First-principles data

1. hexagonal CeTeF (No. 194): SevenNet-l3i5 (machine-learned potential) bulk modulus 51 GPa